orthorhombic chromium molybdenum nitride (CrMoN2) (#25) by DFT (r2SCAN) => DOS within ~0.2 eV of E_F 0.607 states/eV per atom, mean Fermi speed 3.595 10⁵ m/s
monoclinic scandium copper indium oxide (ScCu2InO4) (#12), ε = +1.5% along [001], all other strain components zero by DFT (r2SCAN) (remark: doubtful) => hole effective mass (harmonic mean over directions) 3.679 m0
HfSeTe, ultrathin sheet, ε_biax = +3% in plane by MACE-MPA-0 (machine-learned potential) => lowest q = 0 optical phonon frequency ν_opt (minus sign if imaginary) 96.91 cm-1
cubic MoRu2Al intermetallic (#225), in the MoCo2Al lattice by PET-OMat-S (machine-learned potential) => bulk modulus B 404 GPa